Calculated properties

Calculations on Cd2SnO4 [Pbam] with PBE+D3(BJ) (remark: doubtful: it includes the strain energy of another functional's geometry) yield a ΔE relative to Imma of -25.74 meV/atom.